| Compound | Space group | System | Method | Remark | Result |
|---|---|---|---|---|---|
| V4Si2C | Pbam | (010) surface, ending in Si over V | r²SCAN | - | WF 4.42 eV |
| Ru2LaGe2(001) surface | No. 139 | terminated by a half-occupied layer of La over Ge | r²SCAN | - | WF 2.25 eV |
| diamond-cubic Ge | - | migration of the Be interstitial, q=+2 | r²SCAN | - | migration barrier in all three dimensions 0.13 eV |
| Ca3ZrSi2O9 | P21/c | N on O's site, site 4e at 0.38 0.61 0.73 | DD-RSH-CAM | - | (+1/0) donor level above the valence band 2.22 eV; (+1/0) donor level below the conduction band 6.13 eV; (0/-1) acceptor level above the valence band 3.63 eV; (0/-1) acceptor level below the conduction band 4.72 eV |
| Zn4SeS3(100) surface | No. 215 | terminated by a half-occupied layer of Zn over 2 S and, on the other side, terminated by a half-occupied layer of Zn over SeS | r²SCAN | - | average surface energy of the two slab faces 0.72 J m-2; mean tensile surface stress averaged over in-plane directions -0.3 N/m |
| WSeS | No. 187 | S-site F, defect formation energy minimized over growth conditions | r²SCAN+rVV10 with HSE06 band edges | - | formation energy ΔEf with the Fermi level at the center of the bandgap 1.90 eV |
| Pb6LaO7Br | Cmcm | - | r²SCAN+rVV10 | - | exfoliation energy normalised by in-plane area 22.0 meV/Å²; layer exfoliation energy (ΔE_exf) 57 meV/atom; ionization potential of the 2D sheet 4.58 eV |
| yavapaiite-type BaGeP2O8 | - | Ba-site K, defect formation energy minimized over growth conditions | r²SCAN with HSE06 band edges | further charges may be stable | ΔEf(q = 0) with the Fermi energy at the VBM 1.27 eV; ΔEf(q = -1) with the Fermi energy at the VBM 2.58 eV |
| Zn7Ta6(10-11) surface | No. 166 | terminated by a half-occupied layer of Zn over 2 Zn | r²SCAN | - | surface formation energy 2.43 J m-2 |
| clinopyroxene ZnSiO3 | C2/c | (010) surface, ending in Zn (out of ZnO2) over 2 O (out of ZnO2) and Zn | r²SCAN | - | Δz of surface Zn (positive away from the slab center) -0.36 Å |
| BiSn3As4(010) surface | No. 65 | terminated by Sn2As2 over SnBiAs2 | r²SCAN+rVV10 | - | WF 4.45 eV |
| InPrO3 perovskite | - | H interstitial defect, defect formation energy minimized over growth conditions | r²SCAN with HSE06 band edges | - | ΔEf(q = +1) with the Fermi energy at the VBM -1.56 eV; ΔEf(q = -1) with the Fermi energy at the VBM 6.14 eV |
| baddeleyite (ZrO2) | - | Zr-site La paired with O-site N | r²SCAN | - | pairing energy for La(Zr)′ + N(O)^{••••} -> (La(Zr)-N(O))^{•••} (positive = bound) 1.21 eV; pairing energy for La(Zr)′ + N(O)^{••} -> (La(Zr)-N(O))^{•} (positive = bound) 0.90 eV; pairing energy for La(Zr)′ + N(O)^{•} -> (La(Zr)-N(O))^{×} (positive = bound) 0.73 eV; pairing energy for La(Zr)′ + N(O)′ -> (La(Zr)-N(O))′′ (positive = bound) -0.37 eV |
| Al8Cr4Y(101) surface | No. 139 | terminated by Al over Al and Cr2Al2 and, on the other side, terminated by YCr2Al2 over Al | r²SCAN | - | average surface energy of the two slab faces 1.64 J m-2; mean tensile surface stress averaged over in-plane directions 0.3 N/m |
| cubic In2O3 | - | In-site Mg paired with an O-site vacancy | PBE0 | - | (+2/+1) double donor level above the valence band 0.54 eV |
| BeTe | No. 216 | Be-site Mg, defect formation energy minimized over growth conditions | r²SCAN with HSE06 band edges | - | ΔEf(q = 0) with the Fermi energy at the VBM 0.73 eV |